Task: estimate the r2SCAN result for ZrNb₃O₆ (No. 148).
Answer: formation energy relative to the convex hull 0.0 meV atom⁻¹, cohesive energy 7.08 eV per atom and crystallographic density Dx 5.50 g/cc

Task: estimate the r2SCAN result for Pr₇Co₆Al₇ (No. 127).
Answer: Co–Co nearest-neighbor distance 2.34 angstrom, shortest Co–Al distance 2.52 angstrom, shortest Pr–Co distance 2.66 angstrom and shortest Pr–Al distance 3.05 angstrom

Task: estimate the r2SCAN result for Sc₂PtSi₂ (No. 71).
Answer: Si–Si nearest-neighbor distance 2.39 angstrom, shortest Pt–Si distance 2.42 angstrom and shortest Sc–Si distance 2.84 angstrom

Q: What does r2SCAN+rVV10 give for Cs₃GaAs₂ (No. 14)?
A: The mean Bader atomic volume of cesium is 41.0 Å3, the mean Bader atomic volume of gallium is 20.7 Å3 and the mean Bader atomic volume of arsenic is 45.2 Å3.

Q: What does r2SCAN give for PdBiSb (P213)?
A: The calculated SOC-corrected band gap is 0.00 eV.

Task: estimate the r2SCAN result for NpMoC₂ (No. 62).
Answer: net magnetic moment μ 0.00 μB/atom

Task: estimate the r2SCAN result for YScNiRh (No. 216).
Answer: mean Bader effective charge QB of Y 1.56 e, mean Bader effective charge QB of Sc 1.52 e, mean Bader effective charge QB of Ni -1.21 e and mean Bader effective charge QB of Rh -1.87 e

Task: estimate the r2SCAN result for the Mössbauer signal from 121Sb nuclei in Li₂SbPO₂F₆ (No. 1).
Answer: mean isomer shift δ with respect to InSb -5.92 mm/s

Q: What does r2SCAN give for ZnSnF₆ (No. 225)?
A: The Zn 3d orbital occupancy per atom is 9.9, the occupied Zn 3d band center relative to the valence band maximum is -2.25 eV, the Sn 5s orbital occupancy per atom is 0.5, the occupied Sn 5s band center relative to the valence band maximum is -6.39 eV, the Sn 5p orbital occupancy per atom is 0.6 and the occupied Sn 5p band center relative to the valence band maximum is -3.56 eV.

Q: What does r2SCAN give for AgAu6Al2 (C2/m)?
A: The C_abs/V of a small sphere in water (400–700 nm) is 18 μm²/μm³ and the C_abs/V of a small sphere in water (700–1350 nm) is 2.3 μm²/μm³.

Q: What does r2SCAN give for LaPt9In2 (R-3m)?
A: The real part ε1 of the complex permittivity for 633 nm light is -6.9 and the dielectric loss factor ε″ at 633 nm wavelength is 32.

Task: estimate the r2SCAN+rVV10 result for Y₄GeTe₄ (No. 12).
Answer: Y 4d orbital occupancy per atom 1.9, Ge 4s orbital occupancy per atom 1.4, band center ε_4s − EF of occupied Ge states -7.85 eV, Ge 4p orbital occupancy per atom 3.4, band center ε_4p − EF of occupied Ge states -1.38 eV and Te 5s orbital occupancy per atom 1.7

Task: estimate the r2SCAN result for LaPd9Bi2 (P4/mmm).
Answer: Bi 6s orbital occupancy per atom 1.7, band center ε_6s − EF of occupied Bi states -11.46 eV, Bi 6p orbital occupancy per atom 2.9 and band center ε_6p − EF of occupied Bi states -4.62 eV

Q: What does r2SCAN give for Pt₅AuSi (No. 123)?
A: The lightness in the CIE L*a*b* color space is 84, the CIELAB red-green coordinate a* is -3, the b* value is 8 and the CIE 1976 a,b chroma is 8.

Q: What does r2SCAN give for Ba2Pt4Ga3Ge (P-4m2)?
A: The imaginary part of the interband dielectric function at 3 eV is 8.0 and the imaginary part of the interband dielectric function at 5 eV is 5.7.

Q: What does r2SCAN give for Ca₂Ti₃O₈ (No. 186)?
A: The formation energy relative to the convex hull is 116 meV atom⁻¹, the cohesive energy is 6.46 eV per atom and the crystallographic density Dx is 3.53 g/cc.

Q: What does r2SCAN give for PbHF3 (P21/m)?
A: The mean Bader atomic volume of lead is 19.9 Å3, the mean Bader atomic volume of hydrogen is 0.8 Å3 and the mean Bader atomic volume of fluorine is 13.9 Å3.

Q: What does r2SCAN give for Rh₃PdSn₄ (No. 6)?
A: The imaginary part of the interband dielectric function at 3 eV is 12 and the imaginary part of the interband dielectric function at 5 eV is 9.9.

Q: What does r2SCAN+rVV10 give for C₆H₁₆BrN (No. 4)?
A: The [101]-direction electron mass is 0.81 mₑ, the electron effective mass along [010] is 0.99 mₑ and the electron mass 2° off the [101̄] direction is 1.1 mₑ.

Q: What does r2SCAN+rVV10 give for CrSbS₂ (No. 7)?
A: The atomic volume is 20.2 Å3/atom.

Task: estimate the r2SCAN result for MgAg₃Zn₃ (No. 176).
Answer: mean Bader effective charge QB of Mg 1.57 e, mean Bader effective charge QB of Ag -0.60 e and mean Bader effective charge QB of Zn 0.07 e

Q: What does GW (G₀W₀@r2SCAN) give for NaInO2 (R-3m)?
A: The calculated minimum vertical gap between the valence and conduction bands is 4.31 eV, the quasiparticle weight at the valence band maximum is 0.76, the Z factor at the conduction band edge is 0.84, the calculated SOC-corrected band gap is 4.23 eV and the calculated SOC-corrected minimum direct gap is 4.31 eV.
In experiments on it, the band gap is 3.9 eV (powder).

Task: estimate the r2SCAN result for Y₃Hf₃CoTe₂ (No. 189).
Answer: average imaginary part of the interband relative permittivity (800–2500 nm) 27

Task: estimate the r2SCAN result for TaMn2Pt (P4/mmm).
Answer: imaginary part of the interband dielectric function at 3 eV 20 and imaginary part of the interband dielectric function at 5 eV 9.5

Q: What does r2SCAN give for ordered BaIn₁.₅Ga₀.₅ (No. 8)?
A: The elastic stiffness constant C11 is 75.0 GPa, the elastic stiffness constant C12 is 21.5 GPa, the elastic stiffness constant C13 is 12.1 GPa, the elastic stiffness constant C22 is 66.9 GPa, the elastic stiffness constant C23 is 17.3 GPa and the elastic stiffness constant C33 is 74.3 GPa.

Q: What does r2SCAN give for Rh₅CuIn₆ (No. 10)?
A: The imaginary part of the interband dielectric function at 0.5 eV is 61, the imaginary part of the interband dielectric function at 0.75 eV is 37, the imaginary part of the interband dielectric function at 1 eV is 19, the imaginary part of the interband dielectric function at 1.25 eV is 15, the imaginary part of the interband dielectric function at 1.5 eV is 14 and the imaginary part of the interband dielectric function at 2 eV is 13.

Task: estimate the r2SCAN result for SrRu4Sb12 (Im-3).
Answer: unscreened intraband plasma energy 1.70 eV, lowest volume plasmon energy Ep 16.23 eV, absorptance averaged over the solar spectrum in the opaque limit 54 %, T_vis of a 10 nm film 18 % and average imaginary part of the interband relative permittivity (800–2500 nm) 12

Task: estimate the r2SCAN result for UBN (No. 63).
Answer: mean Bader effective charge QB of U 1.81 e, mean Bader effective charge QB of B 0.14 e and mean Bader effective charge QB of N -1.95 e

Task: estimate the HSE06 result for Cs2AgCeI6 (Fm-3m).
Answer: maximum absolute local magnetic moment on Ce (atomic-sphere integration) 1.01 μ_B

Q: What does r2SCAN give for LaAgAl₂ (No. 63)?
A: The lightness in the CIE L*a*b* color space is 77, the CIELAB red-green coordinate a* is -1, the b* value is 2 and the CIE 1976 a,b chroma is 2.

Q: What does r2SCAN+rVV10 give for SnAs4Te7 (P-3m1)?
A: The mean Bader atomic volume of tin is 24.1 Å3, the mean Bader atomic volume of arsenic is 20.9 Å3 and the mean Bader atomic volume of tellurium is 33.7 Å3.

Q: What does r2SCAN+rVV10 give for C₁₉H₁₆BrOP (No. 4)?
A: The density of states effective mass for electrons is 9.8 mₑ, the effective density of states for electrons at T = 300 K is 7.7e+20 cm^-3, the energy offset of the second conduction band from the first is 0.00 eV, the hole effective mass mp* is 15 mₑ, the DOS effective mass m*_DOS (holes) is 7.7 mₑ and the Nv at 300 K is 5.3e+20 cm^-3.